First-principles data

DFT-PBEsol predicts that HfO2 in the orthorhombic Pbcn structure (in-plane lattice fixed to the polar phase's (011) plane at +1% biaxial strain, most stable orientation of this phase) (remark: not checked against measurements) has a relative energy with respect to the ferroelectric Pca2_1 film of 121.8 meV per formula unit.